{"formula": "Y6TeS12", "sg": "R-3", "xc": "r²SCAN", "bulk-to-shear modulus ratio": 2.86, "longitudinal speed of sound [km s⁻¹]": 5.14, "speed of sound (transverse waves) [km s⁻¹]": 2.51, "Debye-averaged speed of sound [km s⁻¹]": 2.82, "Debye characteristic temperature [K]": 291, "minimal lattice thermal conductivity (k_min) [W/m·K]": 0.68}
{"formula": "Mg5PtZn4", "sg": "P4/mmm", "xc": "r²SCAN", "ε_1 at 633 nm": -28, "optical dielectric constant (imaginary part, 633 nm)": 13}
{"formula": "intermetallic Nb₁₄RuPd", "sg": "Cmmm", "xc": "r²SCAN", "distance between the nearest niobium and ruthenium atoms [Å]": 2.74, "Nb–Nb nearest-neighbor distance [Å]": 2.77, "distance between the nearest niobium and palladium atoms [Å]": 2.79}
{"formula": "intermetallic PdPtZn₄", "sg": "C2/m", "xc": "r²SCAN", "bare plasma frequency ω_pl [eV]": 7.59, "root-mean-square Fermi velocity [×10⁵ m/s]": 10.8, "ρλ [×10⁻¹⁶ Ω m²]": 9.55, "smallest intraband plasma frequency [eV]": 5.95, "largest principal value of ω_p [eV]": 8.48, "electrical resistivity times electron mean free path (ρ·λ) for transport along the best axis [×10⁻¹⁶ Ω m²]": 7.92}
{"formula": "rutile MoO2", "sg": "P42/mnm", "xc": "r²SCAN+U", "imaginary part of the interband dielectric function at 3 eV": 0.78, "imaginary part of the interband dielectric function at 5 eV": 4.5}
{"formula": "magnesium manganese neptunium oxide (Mg₂MnNpO₈)", "sg": "Cmmm", "xc": "r²SCAN shifted to the HSE06 gap", "calculated offset of the absorption onset above the band gap [eV]": 0.01, "photon energy at which the direct absorption coefficient reaches 10 μm⁻¹ [eV]": 0.67, "589 nm absorption coefficient due to k-conserving transitions [per μm]": 8.2, "ideal solar conversion efficiency of a 0.5 micron thick PV cell without phonon-assisted absorption [%]": 16.3}
{"formula": "vacancy-ordered double perovskite cesium tellurium iodide", "xc": "r²SCAN+rVV10 shifted to the HSE06 gap", "static index of refraction (electronic only)": 2.52, "electronic contribution to the dielectric constant": 6.35, "refractive index at a wavelength of 589 nm": 3.45, "photon energy at which the direct absorption coefficient reaches 1 μm⁻¹ [eV]": 2.13, "calculated offset of the absorption onset above the band gap [eV]": 0.36, "photon energy at which the direct absorption coefficient reaches 10 μm⁻¹ [eV]": 2.20}
{"formula": "BaCaPd2As2", "sg": "P-3m1", "xc": "r²SCAN", "resistivity–mean free path product along the worst axis [×10⁻¹⁶ Ω m²]": 36.5}
{"formula": "intermetallic PdZn₂", "sg": "C2/c", "xc": "r²SCAN", "ρ [g/cc]": 9.38}
{"formula": "francium molybdenum bromide (FrMoBr₆)", "sg": "C2/c", "xc": "r²SCAN+U+rVV10", "magnetic moment per atom [μB/atom]": 0.12}
{"formula": "radium scandium rhenium oxide (Ra₂ScReO₆)", "sg": "Fm3̄m", "xc": "r²SCAN", "Re spin moment magnitude (with SOC) [Bohr magnetons]": 0.83}
{"formula": "Y6Al2N", "sg": "Fm-3m", "xc": "r²SCAN", "bare plasma frequency ω_pl [eV]": 2.67, "root-mean-square Fermi velocity [×10⁵ m/s]": 2.79, "ρλ [×10⁻¹⁶ Ω m²]": 20.7}
{"formula": "intermetallic Ba₃Pt₂Bi₃", "sg": "Cmcm", "xc": "r²SCAN+rVV10", "mean interband ε″ (800–2500 nm)": 16}
{"formula": "rubidium zinc vanadium fluoride (Rb₃Zn₂VF₉)", "sg": "P3̄m1", "xc": "r²SCAN+U", "heat of formation [eV atom⁻¹]": -2.91}
{"formula": "sodium yttrium zinc chloride (NaYZnCl₆)", "sg": "P3̄1c", "xc": "r²SCAN+rVV10", "mean atoms-in-molecules (AIM) basin volume for Na [Å^3]": 9.4, "mean atoms-in-molecules (AIM) basin volume for Y [Å^3]": 13.9, "mean atoms-in-molecules (AIM) basin volume for Zn [Å^3]": 10.3, "mean atoms-in-molecules (AIM) basin volume for Cl [Å^3]": 31.2}
{"formula": "ZnCrTeO₆", "sg": "P3̄1c", "xc": "r²SCAN", "magnetic moment per atom [μB/atom]": 0.22}